Ta₂NbTe₄ (Pm, #6) / DFT-r2SCAN / average bond length from Nb to its 8 closest atoms 2.888 Å / average bond length from Ta to its 8 closest atoms 2.882 Å
Sr₂MgSb₂ (010) surface (Cmc2₁, #36), 8.8 Å slab / DFT-HSE06 / computed band gap 1.36 eV
IrPTe (P2₁/c, #14), C on the P site, 1/8 substitution / DFT-HSE06 / computed widest DOS gap near the Fermi level EF 0.910 eV / computed electronic gap between occupied and empty levels 0.000 eV
Rb3NaRu2O8 (P-3m1), neutral Rb interstitial, 28-atom cell / DFT-HSE06 / computed widest DOS gap near the Fermi level EF 1.232 eV / computed electronic gap between occupied and empty levels 0.054 eV / total magnetic moment per cell 7 μB / maximum site-projected spin moment 0.935 μB